Calculated properties

Co4AgGa5 in P4/mmm by r²SCAN => number of electrons in occupied 3d states per Co atom 8.0, barycentre of the filled part of the Co 3d band referenced to the Fermi energy -1.85 eV, number of electrons in occupied 4d states per Ag atom 9.8, barycentre of the filled part of the Ag 4d band referenced to the Fermi energy -5.66 eV, number of electrons in occupied 4s states per Ga atom 1.1, barycentre of the filled part of the Ga 4s band referenced to the Fermi energy -7.72 eV
Ti2PdPtGe2 in Pm by r²SCAN => number of electrons in occupied 3d states per Ti atom 2.8, occupied Ti 3d band centre relative to the VBM -1.84 eV, number of electrons in occupied 4d states per Pd atom 9.1, occupied Pd 4d band centre relative to the VBM -4.19 eV, number of electrons in occupied 5d states per Pt atom 8.8, occupied Pt 5d band centre relative to the VBM -4.30 eV
Ag4SiO4 in P42/n by r²SCAN => number of electrons in occupied 4d states per Ag atom 9.8, occupied Ag 4d band centre relative to the VBM -2.98 eV, number of electrons in occupied 3p states per Si atom 0.9, occupied Si 3p band centre relative to the VBM -5.43 eV, number of electrons in occupied 2p states per O atom 5.1, occupied O 2p band centre relative to the VBM -4.11 eV
AcPdScTe3 in P21/m by r²SCAN+rVV10 => number of electrons in occupied 4d states per Pd atom 9.4, barycentre of the filled part of the Pd 4d band referenced to the Fermi energy -2.54 eV, number of electrons in occupied 3d states per Sc atom 1.8, barycentre of the filled part of the Sc 3d band referenced to the Fermi energy -2.79 eV, number of electrons in occupied 6d states per Ac atom 2.1, number of electrons in occupied 5f states per Ac atom 0.5